We ran PBEsol on the band of the Si-O stretch of OH bonded to Si (mixed with the motion of the slab's own bonds; the lower in wavenumber of 2 such; 4 modes per cell) at the reacting site before the step O-H* + SiMe3(NMe2) → O-SiMe2(NMe2)* + CH4 on a-SiO2 terminated by OH at an areal density of 4.1 nm⁻² (simulation cell of 1.5 nm²) (remark: not checked against measurements; one small patch, and a learned potential made the glass) and found that its IR intensity per cell with the field normal to the surface is 230 km/mol.
When the band of the scissor of SiH2 bonded to C and Ge (one mode per cell) at the reacting site after the step SiH3CH3(g) → SiH2CH3* + H* (at neighbouring atoms of two dimers in one row (bare Ge and bare Ge)) on clean Si(001)-2×1 (2.4 nm² cell) is calculated with r2SCAN+rVV10 (remark: not checked against measurements; the product may have lower forms), the IR intensity per cell with the field normal to the surface is 19 km/mol.
We ran rev-vdW-DF2 on the band of the scissor of NH2 bonded to Si (mixed with the scissor of NH2 bonded to Hf; one mode per cell) at the reacting site before the step N-Hf(NH2)(NMe2)2* + NH3 → N-Hf(NH2)2(NMe2)* + HNMe2 (earlier: Hf(NMe2)4 binds at N-H and loses NMe2 as HNMe2, then NH3 replaces the grafted group's NMe2 with NH2, releasing HNMe2) on β-Si3N4(0001) with NH2 and NH coverages of 6.0 and 6.0 nm⁻² (simulation cell of 1.5 nm²) (remark: not checked against measurements) and found that its IR intensity per cell with the field normal to the surface is 1.0 km/mol.